Calculated properties

With GGA-PBEsol, we obtain for monoclinic (P21/c) ZrO2 with Al on 3.12% of the cation sites, Ga on 3.12% of the cation sites and compensating vacancies on 1.56% of the O sites (stress-free, one quasi-random Zr30AlGaO63 cell) (remark: not checked against measurements) an E − E_Pca2_1 of -49.2 meV per formula unit.
With r²SCAN, we obtain for antipolar orthorhombic (Pbca) Hf$_{0.25}$Zr$_{0.75}$O$_{2}$ doped with 6.25 cat.% Ge (relaxed lattice parameters and positions (zero stress), one Zr$_{23}$Hf$_{7}$Ge$_{2}$O$_{64}$ SQS, no configurational averaging) (remark: not checked against measurements) an E − E_Pca2_1 of 20.7 meV per formula unit.
Calculations on m-phase ZrO$_{2}$ (P21/c) containing scandium at 3.12% and tantalum at 3.12% of all cations (relaxed lattice parameters and positions (zero stress), one Zr$_{30}$ScTaO$_{64}$ SQS, no configurational averaging) with LDA (remark: not checked against measurements) yield an E − E_Pca2_1 of -40.6 meV per formula unit.
Calculations on Mg-doped, O-deficient tetragonal ZrO$_{2}$ (P42/nmc) with Mg on 6.25% of cation sites and compensating vacancies on 3.12% of O sites (relaxed lattice parameters and positions (zero stress), one Zr$_{30}$Mg$_{2}$O$_{62}$ SQS, no configurational averaging) with HSE06 on r²SCAN+rVV10 geometries (remark: the same calculation in r2SCAN+rVV10 missed its lab check) yield an E − E_Pca2_1 of -8.3 meV per formula unit.
Calculations on antipolar orthorhombic (Pbca) Hf$_{0.5}$Zr$_{0.5}$O$_{2}$ doped with 12.5 cat.% C (relaxed lattice parameters and positions (zero stress), one Hf$_{14}$Zr$_{14}$C$_{4}$O$_{64}$ SQS, no configurational averaging) with HSE06 on r²SCAN+rVV10 geometries (remark: not checked against measurements) yield an E − E_Pca2_1 of -14.1 meV per formula unit.
Calculations on antipolar orthorhombic (Pbca) HfO$_{2}$ doped with 25 cat.% Ce (relaxed lattice parameters and positions (zero stress), one Hf$_{24}$Ce$_{8}$O$_{64}$ SQS, no configurational averaging) with LDA (remark: not checked against measurements) yield an E − E_Pca2_1 of -0.4 meV per formula unit.
Calculations on tetragonal (P42/nmc) Hf0.5Zr0.5O2 with Gd on 6.25% of the cation sites, Ti on 3.12% of the cation sites and compensating vacancies on 1.56% of the O sites (stress-free, one quasi-random Zr15Hf14Gd2TiO63 cell) with GGA-PBEsol (remark: the same calculation in r2SCAN+rVV10 missed its lab check) yield an E − E_Pca2_1 of 4.3 meV per formula unit.
With HSE06 on r²SCAN+rVV10 geometries, we obtain for antipolar orthorhombic (Pbca) HfO2 with La on 12.5% of the cation sites and Ta on 12.5% of the cation sites (stress-free, one quasi-random Hf24La4Ta4O64 cell) (remark: not checked against measurements; the polar phase is strongly distorted) an E − E_Pca2_1 of 10.0 meV per formula unit.
With r²SCAN+rVV10, we obtain for monoclinic (P21/c) Hf0.5Zr0.5O2 with Gd on 3.12% of the cation sites and Ta on 3.12% of the cation sites (stress-free, one quasi-random Hf15Zr15GdTaO64 cell) (remark: not checked against measurements) an E − E_Pca2_1 of -34.4 meV per formula unit.
With r²SCAN, we obtain for Ce-doped monoclinic HfO$_{2}$ (P21/c) with 9.38% of cation sites substituted (relaxed lattice parameters and positions (zero stress), one Hf$_{29}$Ce$_{3}$O$_{64}$ SQS, no configurational averaging) (remark: not checked against measurements) an E − E_Pca2_1 of -38.1 meV per formula unit.
Calculations on Yb-doped, O-deficient tetragonal ZrO$_{2}$ (P42/nmc) with Yb on 18.8% of cation sites and compensating vacancies on 4.69% of O sites (relaxed lattice parameters and positions (zero stress), one Zr$_{26}$Yb$_{6}$O$_{61}$ SQS, no configurational averaging) with HSE06 on r²SCAN+rVV10 geometries (remark: the same calculation in r2SCAN+rVV10 missed its lab check; the polar phase is strongly distorted; nearer to cubic than to tetragonal) yield an E − E_Pca2_1 of -58.6 meV per formula unit.
With LDA, we obtain for Lu/Ta co-doped tetragonal ZrO$_{2}$ (P42/nmc) with 6.25% Lu and 6.25% Ta on the cation sites (relaxed lattice parameters and positions (zero stress), one Zr$_{28}$Lu$_{2}$Ta$_{2}$O$_{64}$ SQS, no configurational averaging) (remark: the same calculation in r2SCAN+rVV10 missed its lab check) an E − E_Pca2_1 of 10.7 meV per formula unit.
With r²SCAN, we obtain for aluminum and tantalum co-doped ZrO$_{2}$, antipolar orthorhombic phase (Pbca), at 3.12% and 3.12% of cation sites, respectively (relaxed lattice parameters and positions (zero stress), one Zr$_{30}$AlTaO$_{64}$ SQS, no configurational averaging) (remark: not checked against measurements) an E − E_Pca2_1 of -2.4 meV per formula unit.
Calculations on baddeleyite-type (P21/c) HfO$_{2}$ with Si substituting 6.25% of the cations and uncompensated vacancies on 3.12% of the O sites (relaxed lattice parameters and positions (zero stress), one Hf$_{30}$Si$_{2}$O$_{62}$ SQS, no configurational averaging) with LDA (remark: not checked against measurements) yield an E − E_Pca2_1 of -59.0 meV per formula unit.
Calculations on Y-doped antipolar orthorhombic Pbca Hf$_{0.5}$Zr$_{0.5}$O$_{2}$ with 6.25% Y on the cation sites and 1.56% charge-compensating O vacancies on the O sites (relaxed lattice parameters and positions (zero stress), one Hf$_{15}$Zr$_{15}$Y$_{2}$O$_{63}$ SQS, no configurational averaging) with GGA-PBEsol (remark: not checked against measurements) yield an E − E_Pca2_1 of -10.0 meV per formula unit.
With HSE06 on r²SCAN+rVV10 geometries, we obtain for monoclinic (P21/c) HfO2 with La on 6.25% of the cation sites, Ce on 3.12% of the cation sites and compensating vacancies on 1.56% of the O sites (stress-free, one quasi-random Hf29La2CeO63 cell) (remark: not checked against measurements) an E − E_Pca2_1 of -35.6 meV per formula unit.
Calculations on antipolar orthorhombic ZrO$_{2}$ (space group Pbca) with substitutional calcium at 3.12% of cation sites, charge-compensating vacancies at 1.56% of O sites and uncompensated vacancies at another 1.56% of O sites (relaxed lattice parameters and positions (zero stress), one Zr$_{31}$CaO$_{62}$ SQS, no configurational averaging) with r²SCAN (remark: not checked against measurements) yield an E − E_Pca2_1 of -8.0 meV per formula unit.
With r²SCAN+rVV10, we obtain for antipolar orthorhombic HfO$_{2}$ (space group Pbca) with substitutional yttrium at 6.25% of cation sites, charge-compensating vacancies at 1.56% of O sites and uncompensated vacancies at another 1.56% of O sites (relaxed lattice parameters and positions (zero stress), one Hf$_{30}$Y$_{2}$O$_{62}$ SQS, no configurational averaging) (remark: not checked against measurements) an E − E_Pca2_1 of -9.7 meV per formula unit.
With LDA, we obtain for m-phase Hf$_{0.5}$Zr$_{0.5}$O$_{2}$ (P21/c) containing calcium at 6.25% and niobium at 12.5% of all cations (relaxed lattice parameters and positions (zero stress), one Hf$_{13}$Zr$_{13}$Nb$_{4}$Ca$_{2}$O$_{64}$ SQS, no configurational averaging) (remark: not checked against measurements) an E − E_Pca2_1 of -58.6 meV per formula unit.
Calculations on tetragonal (P42/nmc) ZrO2 with Ga on 6.25% of the cation sites and F on 3.12% of the anion sites (stress-free, one quasi-random Zr30Ga2O62F2 cell) with r²SCAN+rVV10 (remark: this method missed its lab check) yield an E − E_Pca2_1 of 5.3 meV per formula unit.
Calculations on monoclinic (P21/c) ZrO2 with Gd on 6.25% of the cation sites, Si on 3.12% of the cation sites and compensating vacancies on 1.56% of the O sites (stress-free, one quasi-random Zr29Gd2SiO63 cell) with r²SCAN+rVV10 (remark: not checked against measurements) yield an E − E_Pca2_1 of -18.5 meV per formula unit.
Calculations on Lu-doped monoclinic ZrO$_{2}$ (P21/c) with Lu on 12.5% of cation sites and charge-compensating vacancies on 3.12% of O sites (relaxed lattice parameters and positions (zero stress), one Zr$_{28}$Lu$_{4}$O$_{62}$ SQS, no configurational averaging) with GGA-PBEsol (remark: not checked against measurements) yield an E − E_Pca2_1 of -38.2 meV per formula unit.
Calculations on Y-doped monoclinic HfO$_{2}$ (P21/c) with 6.25% of cation sites doped, charge-compensating O vacancies on 1.56% of O sites and uncompensated O vacancies on a further 3.12% (relaxed lattice parameters and positions (zero stress), one Hf$_{30}$Y$_{2}$O$_{61}$ SQS, no configurational averaging) with GGA-PBEsol (remark: not checked against measurements; an electronic state is unsure) yield an E − E_Pca2_1 of -38.6 meV per formula unit.
Calculations on antipolar orthorhombic ZrO$_{2}$ (space group Pbca) with substitutional yttrium at 6.25% of cation sites, charge-compensating vacancies at 1.56% of O sites and uncompensated vacancies at another 3.12% of O sites (relaxed lattice parameters and positions (zero stress), one Zr$_{30}$Y$_{2}$O$_{61}$ SQS, no configurational averaging) with r²SCAN+rVV10 (remark: not checked against measurements) yield an E − E_Pca2_1 of -6.4 meV per formula unit.
Calculations on t-phase Hf$_{0.5}$Zr$_{0.5}$O$_{2}$ (P42/nmc) doped with 3.12% Ta (cation-site basis) and 1.56% N (anion-site basis) (relaxed lattice parameters and positions (zero stress), one Zr$_{16}$Hf$_{15}$TaO$_{63}$N SQS, no configurational averaging) with HSE06 on r²SCAN+rVV10 geometries (remark: the same calculation in r2SCAN+rVV10 missed its lab check) yield an E − E_Pca2_1 of 53.7 meV per formula unit.
Calculations on tetragonal-phase ZrO$_{2}$ (P42/nmc) with substitutional nitrogen on 3.12% of the anion sublattice and 1.56% of oxygen sites left empty as compensating vacancies (Zr$_{32}$O$_{61}$N$_{2}$ cell at its equilibrium lattice parameters) with HSE06 on r²SCAN+rVV10 geometries (remark: the same calculation in r2SCAN+rVV10 missed its lab check) yield an E − E_Pca2_1 of 18.1 meV per formula unit.
With LDA, we obtain for antipolar orthorhombic (Pbca) ZrO$_{2}$ doped with 6.25 cat.% Si (relaxed lattice parameters and positions (zero stress), one Zr$_{30}$Si$_{2}$O$_{64}$ SQS, no configurational averaging) (remark: not checked against measurements) an E − E_Pca2_1 of 13.7 meV per formula unit.
Calculations on monoclinic (P21/c) ZrO2 with C on 6.25% of the cation sites (stress-free, one quasi-random Zr30C2O64 cell) with r²SCAN (remark: not checked against measurements) yield an E − E_Pca2_1 of -52.7 meV per formula unit.
With r²SCAN, we obtain for t-phase Hf$_{0.5}$Zr$_{0.5}$O$_{2}$ (P42/nmc) doped with 3.12% Gd (cation-site basis) and 1.56% F (anion-site basis) (relaxed lattice parameters and positions (zero stress), one Zr$_{16}$Hf$_{15}$GdO$_{63}$F SQS, no configurational averaging) (remark: the same calculation in r2SCAN+rVV10 missed its lab check) an E − E_Pca2_1 of 54.2 meV per formula unit.
With r²SCAN+rVV10, we obtain for Sc-doped antipolar orthorhombic Pbca Hf$_{0.5}$Zr$_{0.5}$O$_{2}$ with 12.5% Sc on the cation sites and 3.12% charge-compensating O vacancies on the O sites (relaxed lattice parameters and positions (zero stress), one Hf$_{14}$Zr$_{14}$Sc$_{4}$O$_{62}$ SQS, no configurational averaging) (remark: not checked against measurements) an E − E_Pca2_1 of -6.2 meV per formula unit.
With HSE06 on r²SCAN+rVV10 geometries, we obtain for antipolar orthorhombic (Pbca) ZrO2 with Ce on 12.5% of the cation sites, with the dopants filling adjacent cation planes in turn, normal to the polar phase's c axis (Zr$_{28}$Ce$_{4}$O$_{64}$ cell at its equilibrium lattice parameters) (remark: not checked against measurements) an E − E_Pca2_1 of -2.3 meV per formula unit.
With HSE06 on r²SCAN+rVV10 geometries, we obtain for cerium-doped HfO$_{2}$ in the monoclinic P21/c structure (12.5% of cation sites, layer-by-layer filling of adjoining cation planes perpendicular to the ferroelectric phase's a axis) (Hf$_{28}$Ce$_{4}$O$_{64}$ cell at its equilibrium lattice parameters) (remark: not checked against measurements) an E − E_Pca2_1 of -49.6 meV per formula unit.